| Formula | Case | Theory | Remark | Result |
|---|---|---|---|---|
| amorphous oxide of In and Zn in the atomic ratio 1:1 | In atom (bonded to 5 O; 2.91 Å from the defect) at an O vacancy holding two H (charge 0; as two H on metals; the missing O was bonded to 3 In and 1 Zn; nearest metals Zn at 1.9 Å, In at 2.1 Å, In at 2.2 Å, In at 2.7 Å and Zn at 3.2 Å) | r²SCAN | not checked against measurements; a learned potential made the glass; with the core hole its sign may differ | initial-state In 1s binding-energy shift (relative to its element's mean in the defect-free film) -0.19 eV; initial-state In 1s binding-energy shift (relative to the same atom without the defect) 0.06 eV |
| Al$_{3}$V as a non-crystalline solid | melt-quenched | r²SCAN on PBEsol geometries | a learned potential made the glass | rough share of the projected density of states at the Fermi level (on Al) 15 %; rough share of the projected density of states at the Fermi level (on V) 85 % |